[r²SCAN+rVV10] monoclinic SbTeSe3 [P21/m]: shear modulus of elasticity = 10 GPa, E-modulus = 27 GPa